Simulation summary

Zn3Hg2S4Se (R3m) by TPSSh => computed Eg 0.5 eV
InNaRb2Br4 (P2/m) by r²SCAN => computed Eg 3.2 eV